{"compound": "an O vacancy near the interface of nitrided SiO2 on the polar faces of 4H-SiC", "system": "5.6 Å into the amorphous SiO2 from interface 1, the Si face, (0001), of 4H-SiC against nitrided SiO2, total charge +1, reaction: Si-H-Si → Si-Si + H on a nearby anion", "method": "HISS", "remark": "one path at one site in one model; not checked against measurements", "forward reaction barrier [eV]": 2.78, "E_TS − E_FS [eV]": 2.16, "reaction energy ΔE_r (E_FS − E_IS) [eV]": 0.62}
{"compound": "hexagonal GaN", "system": "complex of Mn substituting for Ga and Al substituting for Ga, charge +1, spin 3/2, about C1 symmetry, nucleus: Mn with 4 N at 1.87 to 1.93 Å, part of the defect and with the most spin", "method": "PBEsol on HSE06 geometries", "remark": "not checked against measurements; the sign means little, as η is near 1", "⁵⁵Mn quadrupole coupling constant C_Q [MHz]": 66.8}
{"compound": "surface reaction SiH2I2* → SiH2I* + I* on CsCl-type RuSi (110), Ru/Si-terminated, carrying 7.2 Cl per nm² beforehand", "system": "0.97 nm² cell", "method": "RPBE//rev-vdW-DF2", "remark": "the surface itself rearranges; only an estimate, as no saddle converged; it binds differently on the clean surface; the clean surface's value is doubtful", "change in transition-state energy from the clean surface, with both energies relative to the gas [eV]": 2.15}
{"compound": "amorphous In-Ga-Zn-O (In:Ga:Zn = 10:1:1)", "system": "O atom (bonded to 2 In and 1 Ga; 2.59 Å from the defect) at interstitial H (charge -1; as H on metal; nearest metals In at 1.9 Å, In at 2.1 Å, Ga at 2.3 Å, Ga at 2.6 Å and In at 2.8 Å)", "method": "LAK on r2SCAN geometries", "remark": "such values missed their lab check; a learned potential made the glass; usually not the lowest form at this charge", "¹⁷O C_Q [MHz]": 4.33}
{"compound": "N segregant at the coincidence interface between Rh(111) and β-Si3N4(0001)", "system": "one solute atom per 1.56 nm², matched at 25:3 surface cells, rotated by 30°, Si3N4 strained by 2% and 2%", "method": "RPBE", "remark": "the same calculation in r2SCAN missed its lab check; an idealized interface, with no sites tried inside the Si3N4; the fracture surfaces are metastable; includes a transfer of charge that parted faces wouldn't have", "effect of solute on work of separation, per solute atom, Rice-Wang (positive = cohesion-enhancing, negative = embrittling), Si3N4-side fracture surface carrying the solute [eV]": 0.52}
{"compound": "o-HfO2", "space_group": "Pca21", "system": "complex of Ta substituting for Hf and Mg substituting for Hf, charge 0, spin 1/2, about C1 symmetry, nucleus: Hf with 7 O at 2.02 to 2.26 Å, 2.24 Å from the atom with the most spin", "method": "HSE", "remark": "this charge is never the stable one; the electron may be partly the host's own; the isotropic part lacks core polarization", "¹⁷⁷Hf Fermi contact hyperfine interaction [MHz]": -15.8, "¹⁷⁷Hf dipolar HFC A_dip (A∥ = A_iso + 2A_dip) [MHz]": 0.33}
{"compound": "wurtzite AlN", "space_group": "P63mc", "system": "Zn on Al's site next to interstitial H, net spin 1 μB at charge -1 and 0 μB at charge -2", "method": "HSE", "remark": "one charge is never the lowest (negative U); the pair isn't bound at some charges; such energies were too low in their lab check", "vertical emission energy for radiative capture of an electron by the defect in charge state -1 [eV]": 1.19, "E_abs for electron photoemission to the conduction band from q = -2 (vertical) [eV]": 3.96, "vertical PL energy, valence band hole captured by the defect at q = -2 [eV]": 1.64, "vertical optical transition energy for hole ionization at q = -1 [eV]": 4.41}
{"compound": "NV", "space_group": "P-6m2", "system": "vacancy-mediated Al diffusion, starting from Al on N's site and a vacancy of N, whose lowest pair has Al moved to V's site, rich limits set by the pure elements or spontaneous vacancies, ignoring other compounds", "method": "r²SCAN", "remark": "this method missed its lab check; a structure wasn't relaxed in its final electronic state; an upper bound; diffusion in real samples may be far faster", "diffusion activation energy at the equilibrium vacancy concentration under V-rich conditions [eV]": 3.25, "diffusion activation energy at the equilibrium vacancy concentration under N-rich conditions [eV]": 5.96}
{"compound": "Si0.5Ge0.5(100)-(2×1) with Cl-capped dimers (one Cl per dimer atom) and adsorbed WCl5", "system": "coverage 0.82 per nm², intact", "method": "HSE06-D3//r2SCAN+rVV10", "remark": "not checked against measurements; one random arrangement of the alloy", "binding energy to the surface (negative if bound) [eV]": -0.54}
{"compound": "C-type O3Y2", "system": "Cl substituting for O, charge -1, spin 1, about C1 symmetry, nucleus: Y with 6 O at 2.27 to 2.33 Å, 3.62 Å from the atom with the most spin", "method": "PBEsol on HSE06 geometries", "integrated spin magnetization in the atom's Voronoi volume [electrons]": 0.114}
{"compound": "Mg-doped rutile TiO2 with 1 Mg replacing Ti and 1 O vacancy per 8 formula units", "system": "lowest arrangement found, (101) film clamped to the lattice of MoO2, space group P1", "method": "GGA-PBEsol", "remark": "not checked against measurements; for one orientation of the dopants; the film keeps a shear from its dopants' order", "strain applied to the film plane via the basal-plane lattice parameter (tension positive) [%]": 5.12, "strain applied to the film plane via the c lattice parameter (tension positive) [%]": -6.73}
{"compound": "the reaction chd* → cyclo[CH2CHCHCHCHCH]* + H* on Ir(111) precovered with 5.8 CO per nm²", "system": "1.03 nm² cell, chd: 1,3-cyclohexadiene", "method": "optB88-vdW//rev-vdW-DF2", "remark": "the same calculation in rev-vdW-DF2 missed its lab check on clean surfaces' barriers; the layer rearranges into a higher form than its reference, and a lower one may exist; any barrier to entering the layer is left out", "E_a,app (from the gas-phase reactant) [eV]": -1.03}
{"compound": "product complex of the gas-phase abstraction Ti(N(CH3)2)2Cl2 + OH → Ti(CH3NCH2)(N(CH3)2)Cl2 + H2O", "system": "doublet", "method": "r2SCAN-D4//ωB97X-D3(BJ)", "remark": "not checked against measurements", "enthalpy relative to the separated reactants at 298 K [kJ/mol]": -198.0}
{"compound": "polar orthorhombic (Pca21) Hf0.5Zr0.5O2 with La on 6.25% of the cation sites and Ta on 6.25% of the cation sites", "system": "(001) film at +2% biaxial strain, one quasi-random Hf14Zr14La2Ta2O64 cell, single domain, axis 1 the long one and 3 along the polarization as counted from fluorite", "method": "GGA-PBEsol", "remark": "not checked against measurements", "stiffness matrix element C44 [GPa]": 75, "stiffness matrix element C55 [GPa]": 55, "stiffness matrix element C66 [GPa]": 90}
{"compound": "Cu2O", "space_group": "Pn-3m", "system": "Mg substituting for Cu, net spin 1 μB at charge 0 and 0 μB at charge -1, in a metastable form at charge 0", "method": "r²SCAN", "remark": "one charge would lose its carrier to a band; such values missed their lab check", "lattice relaxation energy in charge state 0, starting from the relaxed structure of charge state -1 [eV]": 0.08, "Huang–Rhys factor in charge state 0, starting from the geometry of charge state -1": 6.6, "effective harmonic phonon energy of the q = 0 potential energy curve in the 0/-1 configuration coordinate diagram [meV]": 8, "lattice relaxation energy in charge state -1, starting from the relaxed structure of charge state 0 [eV]": 0.07, "Huang–Rhys factor in charge state -1, starting from the geometry of charge state 0": 5.5, "effective harmonic phonon energy of the q = -1 potential energy curve in the 0/-1 configuration coordinate diagram [meV]": 7}
{"compound": "SiO2/Si0.5Ge0.5(001) system with the in-plane lattice parameter fixed to that of Si", "system": "O atom (bonded to 2 Si at 1.62 to 1.64 Å with an angle of 138°; 2.5 Å from the defect's centre; 0.8 Å into the Si0.5Ge0.5 from the interface) at interstitial H (charge -1; 1.0 Å into the amorphous SiO2 from the interface) in a stack", "method": "r2SCAN ΔSCF on HSE06 geometries", "remark": "atoms' shifts narrowly missed their lab check; one small model of the interface; the alloy is an ordered stand-in; includes a wider rearrangement of the stack; atoms move off their sites", "O 1s core-level shift (CLS) referenced to the same atom in the defect-free cell [eV]": -0.31}